Calculated properties

r²SCAN run on ZnSn3 (space group P63/mmc, No. 194) finished: crystal density = 7.148 g/cc, mean NN distance = 3.180 Å, lattice parameter a = 6.370 Å, lattice constant c = 5.574 Å, average of the 12 shortest interatomic distances from the Sn site = 3.262 Å
GGA-PBE run on Co2Al13Sn (space group Amm2) finished: mean atomic volume = 16 Å^3/atom
MACE-MPA-0 (machine-learned potential) run on LaLuO3 (space group C2/m, No. 12), -1.5% uniaxial strain along [010] finished: E(ε) − E(0) = 0.940 meV per atom, applied uniaxial stress (σ > 0 for tension) = -1.326 GPa
RPBE run on AlCu (space group Pmmn, No. 59) (remark: doubtful) finished: mean Fermi velocity ⟨vF⟩ = 8.063 10⁵ m/s
GGA-PBE run on PbSb2O6-type SrSb2O6 (space group P-31m, No. 162) finished: calculated min. direct gap = 3.448 eV
GGA-PBE run on Pb3S2Se (space group P-3m1) (remark: doubtful: it includes the strain energy of another functional's geometry) finished: E_form = -0.5 eV per atom
GGA-PBE run on PbSnSeTe (space group R3m, No. 160) finished: calculated min. direct gap = 0.228 eV
SevenNet-0 (machine-learned potential) run on HfRuMoN3 (space group I4mm), at 16 GPa finished: mean atomic volume = 10 Å^3/atom
GGA-PBE run on Li6CoCl8 (space group Fm-3m, No. 225), -3.6% biaxial strain in the (001) plane finished: maximum site-projected spin moment = 2.477 Bohr magnetons, E(ε) − E(0) = 3.296 meV per atom, average of the two in-plane principal stresses (tension taken as positive) = -2.155 GPa
GGA-PBE run on Mg2PbSn2S5 (space group I4/mmm, No. 139), +2% biaxial strain in the (001) plane finished: calculated band-gap energy = 0.2 eV
GGA-PBEsol run on InGaAl2O6 (space group R3, No. 146) finished: electron band mass = 0.29 m_0
PET-MAD-S 1.6+D3(BJ) (machine-learned potential) run on Mg3ZnO4 (space group Pm-3m, No. 221) finished: mean atomic volume = 9 Å^3/atom
r²SCAN run on SrCa3Mn2O8 (space group P4mm, No. 99) finished: maximum site-projected spin moment = 2.740 Bohr magnetons
GGA-PBE run on GaScN2 (space group P-4m2, No. 115) finished: mean atomic volume = 13 Å^3/atom
MACE-MPA-0 (machine-learned potential) run on L12 TiPt3, -2.4% biaxial strain in the (001) plane finished: lowest optical-branch frequency at the BZ center (negative for an imaginary mode) = 111.3 cm-1
GGA-PBEsol run on FePTe3, sheet finished: EA = 4.7 eV